First-principles data

crystal & method & remark & base-10 logarithm of the desorption rate constant in s⁻¹ at 200 °C & base-10 logarithm of the desorption rate constant in s⁻¹ at 300 °C & base-10 logarithm of the desorption rate constant in s⁻¹ at 400 °C \\
\hline
SiCl$_3$N(CH$_3$)$_2$ adsorbate on (021)-oriented C49 TiSi$_2$ terminated by its Si plane (lattice constants a < c < b) & detailed balance with unit sticking on rev-vdW-DF2 & this method missed its lab check on binding energies & 11.0 & 12.1 & 12.9 \\
SiCl3OH adsorbed on Si-terminated hexagonal MoSi2(10-11) & detailed balance with unit sticking on optB88-vdW//rev-vdW-DF2 & the same calculation in rev-vdW-DF2 missed its lab check on binding energies & 10.3 & 11.4 & 12.1 \\
CH$_3$CHCHCCH adsorbed on the Mo (321) facet & detailed balance with unit sticking on RPBE//rev-vdW-DF2 & the same calculation in rev-vdW-DF2 missed its lab check on binding energies & -12.8 & -7.1 & -3.2 \\
SiCl$_2$ adsorbed on the Si-terminated Mo$_3$Si(110) surface & detailed balance with unit sticking on optB88-vdW//rev-vdW-DF2 & the same calculation in rev-vdW-DF2 missed its lab check on binding energies & -6.7 & -2.6 & 0.3 \\